Simulation summary

| formula | space group | functional | harmonic mean of the directional hole effective masses [m_0] |
|---|---|---|---|
| monoclinic WMoS2Se2 | Pm, #6 | DFT (r2SCAN) | 0.724 |